DFT results

ordered NiS0.5Te0.5 (No. 160), -3.6% biaxial strain in the (0001) plane by PBE+D3(BJ) => density of states within about 0.2 eV of the Fermi energy 0.551 states/eV per atom, Fermi velocity averaged over the Fermi surface 5.587 10⁵ m/s, E_strain 21.25 meV per atom, half-trace of the in-plane stress tensor (compression negative) -5.298 GPa
gamma-Nb4N3 (I4/mmm), -1.6% biaxial strain in the (001) plane by LDA => density of states within about 0.2 eV of the Fermi energy 0.374 states/eV per atom, E_strain 15.44 meV per atom, half-trace of the in-plane stress tensor (compression negative) -13.58 GPa